First-principles data

NaCl-type Zn0.67Mg0.33O with Be substituting 4.17% of the cations, stress-free, one quasi-random Zn30Mg16Be2O48 cell by r²SCAN+rVV10 -> average QTAIM atomic charge of Zn 1.32 e, average QTAIM atomic charge of Mg 1.75 e, average QTAIM atomic charge of Be 1.76 e, average QTAIM atomic charge of O -1.48 e